First-principles data

[PET-MAD-S 1.6 (machine-learned potential)] Ru2Cu3Al5 (space group C2/m, monoclinic): average volume per atom = 13 Å³ per atom